Compound, Symmetry, Theory, Volume [Å³/atom]
IrSc6Te2, P-62m, r2SCAN meta-GGA, 22.1
Ga3NiYGe, I4mm, r2SCAN+rVV10, 17.1
As2Te2Se, R-3m, r2SCAN+rVV10, 26.7
sulvanite-type copper tantalum telluride, -, r2SCAN meta-GGA, 26.5